With PBE+D3(BJ), we obtain for Mg₂CuHgO₄ (space group R3m) a formation energy of -1.5 eV per atom. Calculations on LiAg2Al2 (space group P4/nmm) with SevenNet-l3i5 (machine-learned potential) yield a formation energy of -0.1 eV per atom. With rev-vdW-DF2, we obtain for GeO (space group Cmc2₁) a formation energy of -1.2 eV per atom. Experiment gives GeO (phase not stated) a formation enthalpy of -261.9 kJ/mol (298 K). Calculations on RuNi₄Si₁₀ (space group Immm) with PET-OMat-S (machine-learned potential) yield a formation energy of -0.4 eV per atom. Calculations on CsRbGe₂Br₆ (space group Pm) with DFT-LDA (remark: doubtful: it includes the strain energy of another functional's geometry) yield a formation energy of -1.3 eV per atom. With SCAN, we obtain for Ge2Ga2Te5 (space group P-3m1) (remark: doubtful: it includes the strain energy of another functional's geometry) a formation energy of -0.1 eV per atom. Calculations on ordered Zr₀.₇₅Ti₀.₂₅Se₂ (space group I4̄2m) with MACE-MPA-0 (machine-learned potential) yield a formation energy of -1.0 eV per atom. With DFT (PBE), we obtain for cubic K₂SnCl₆ (space group Fm3̄m) a formation energy of -1.5 eV per atom. Measurements on it find a formation enthalpy of -1518 kJ/mol (single crystal, 298 K). Calculations on GaP (space group I4̄m2) with DFT (PBE) yield a formation energy of 0.1 eV per atom. Experimentally, GaP (cubic, F-43m) has a formation enthalpy of -102.5 kJ/mol, or -0.5312 eV/atom (298 K). Calculations on SnGe₄C (space group C2) with revPBE yield a formation energy of 0.5 eV per atom. With DFT (PBE), we obtain for Fe₂Co₃ (space group I4/mmm) a formation energy of 0.0 eV per atom. Calculations on SrInSn (space group P6₃/mmc) with DFT (PBEsol) yield a formation energy of -0.6 eV per atom.